First-principles data

wurtzite GaN [P6_3mc], vacancy on the Ga sublattice, charge 0, spin 3/2, about C3v symmetry, nucleus: Ga with 4 N at 1.91 to 1.97 Å, 1.91 Å from the atom with the most spin, mean of 3 alike; DD-PBE0 on HSE06 geometries; e²qQ/h for ⁶⁹Ga: 10.3 MHz; spin density integrated over the atom's Voronoi cell: -0.004 electrons